Computed values

| Crystal | Space group | System | Method | Remark | Result |
|---|---|---|---|---|---|
| Hf3ZrMo2Si4 | Amm2 | - | DFT (r2SCAN) | - | cell volume per atom 16.7 Å³/atom |
| Co2AsO4Cl | P21/m | Ge substituting for As, 1 in 4 | vdW-DF-cx | - | total spin magnetic moment of the cell 25 Bohr magnetons; max. atomic spin moment ms 2.634 Bohr magnetons |
| RhWNb6 | Pm-3 | manganese-on-tungsten substitution, substituted fraction x = 1/4 | DFT (r2SCAN) | - | cell parameter a 5.164 Å; average nearest-neighbor distance at the 12-coordinate dopant site 2.852 Å; atomic volume change ΔΩ/Ω0 -1.061 % |
| BaAsF | Cmcm | (001) surface, 4.3 Å film | vdW-DF | doubtful: it includes the strain energy of another functional's geometry | surface energy γ 0.58 J/m² |
| CuLaCaTe3 | P2_1/m | (110)-oriented surface, d_slab = 7.7 Å | LDA+U | doubtful: it includes the strain energy of another functional's geometry | surface energy γ 0.53 J/m² |
| BiInPt2Ti2 | I-42d | (110)-oriented surface, d_slab = 6.6 Å | hybrid DFT (HSE06) | - | work function φ 4.19 eV |
| Ni4Au2Sn7 | C2/m | (100) surface, 19.7 Å film | WC | - | calculated electronic band gap 0.00 eV |
| HfZn8 | I4/mmm | neutral C interstitial, 27-atom cell | DFT (r2SCAN) | - | largest displacement magnitude among host-lattice atoms 0.141 Å |
| La3NbBi5 | P63/mcm | - | DFT (r2SCAN) | - | cell volume per atom 30.0 Å³/atom |
| Al4CuZnO8 | F-43m | - | r2SCAN+D3(BJ) | doubtful: it includes the strain energy of another functional's geometry | formation enthalpy -2.78 eV/atom |
| Pd3Pt4Ir | I4/mmm | (100)-oriented surface, d_slab = 7.8 Å | DFT (r2SCAN) | - | average nearest-neighbor distance 2.697 Å; slab thickness d between the centres of the outermost atoms 6.069 Å; minimum distance between any two atoms 2.661 Å |
| ordered Hf0.25Ti0.75MoC2 | P2/m | neutral hafnium antisite on the titanium site (site 2 of 2), 32-site supercell | DFT (r2SCAN) | - | N(E) within ~0.4 eV of EF 0.314 states/eV per atom |
| Ti5Rh4Pt | P4/mmm | (101) surface, 5.7 Å film | DFT-PBEsol | - | surface energy γ 2.43 J/m² |
| Mo2TiSiC4 | P3m1 | neutral carbon vacancy defect (next to 1 Mo and 3 Ti), 32-site supercell | r2SCAN+D3(BJ)-ATM | doubtful: the cell, or its vacuum, may be too small for this result | N(E) within ~0.4 eV of EF 0.260 states/eV per atom |
| Hg3Zn2Te5 | C2 | Ag substituting for Hg (site 2 of 2), 1 in 9 | DFT-PBEsol | - | calculated occupied-unoccupied gap 0.000 eV |
| ordered PbSe0.375Te0.25S0.375 | P2/m | - | hybrid DFT (HSE06) | - | onset energy of strong light absorption (abs. coeff. 10/μm) 1.710 eV; reflectivity at 589 nm 49.42 %; refractive index n (λ = 589 nm) 5.459; k (589 nm) 1.204; refractive index n (λ = 193 nm) 0.841; k (193 nm) 1.470 |